Simulation summary

tetragonal K₂GeBr₄ (I4/mmm)
functional: DFT-PBEsol
CBM effective mass: 0.16 m_e